| formula | case | method | remark | result |
|---|---|---|---|---|
| N_Rh defect 4.3 Å beneath the Al/Rh-terminated (110) surface of RhAl | N relaxes off the site | rev-vdW-DF2 | this method missed its lab check on pure metals | substitutional impurity formation energy (μ_N set by gaseous NH3 minus 3/2 H2, μ_Rh by bulk solid Rh) 3.93 eV |
| Cl in place of one Ru atom 4.3 Å below the Al-terminated RuAl(100) surface | - | RPBE on rescaled rev-vdW-DF2 geometries | the same calculation in rev-vdW-DF2 missed its lab check on pure metals | formation energy of substitutional Cl on the Ru site relative to HCl(g) − 1/2 H2(g) and Ru(s) 3.90 eV |
| Al in place of one Si atom in the top plane of the Si-terminated hexagonal MoSi2(10-11) surface | - | rev-vdW-DF2 | this method missed its lab check on pure metals | substitutional formation energy E_form (Al supplied by solid aluminum, Si removed to solid silicon) 0.13 eV; energy of segregation from the corresponding site 4.5 Å deep to this site (negative if favorable) 0.06 eV |
| single Al dopant replacing a host atom 1.8 Å under the Cu(100) surface | - | rev-vdW-DF2 | this method missed its lab check on pure metals | substitutional formation energy E_form (Al supplied by solid aluminum, Cu removed to solid copper) -0.65 eV; energy of segregation from the corresponding site 5.4 Å deep to this site (negative if favorable) 0.07 eV |
| Br in place of one Ru atom 2.3 Å below the Ru(10-11) surface | - | rev-vdW-DF2 | this method missed its lab check on pure metals; metastable, as the impurity lies over 1 eV lower away from the site | formation energy of substitutional Br on the Ru site relative to HBr(g) − 1/2 H2(g) and Ru(s) 4.35 eV; energy of segregation from the corresponding site 4.4 Å deep to this site (negative if favorable) 0.22 eV |
| Ni/Si-terminated NiSi(010) with one Ni atom 5.0 Å below the surface replaced by Mo | axes b < a < c | BEEF-vdW on rescaled rev-vdW-DF2 geometries | the same calculation in rev-vdW-DF2 missed its lab check on pure metals | reaction energy for substituting Mo for Ni, consuming solid Mo and forming ferromagnetic solid Ni 1.57 eV |
| Ge in place of one Nb atom 4.1 Å below the Si-terminated NbSi2(10-12) surface | - | rev-vdW-DF2 | this method missed its lab check on pure metals | substitutional formation energy E_form (Ge supplied by solid germanium, Nb removed to solid niobium) 4.28 eV |
| P_Sc defect 2.6 Å beneath the Al/Sc-terminated (111) surface of Al3Sc | P relaxes off the site | BEEF-vdW on rescaled rev-vdW-DF2 geometries | the same calculation in rev-vdW-DF2 missed its lab check on pure metals | substitutional impurity formation energy (μ_P set by gaseous PH3 minus 3/2 H2, μ_Sc by bulk solid Sc) 2.01 eV; energy of segregation from the corresponding site 4.9 Å deep to this site (negative if favorable) -0.58 eV |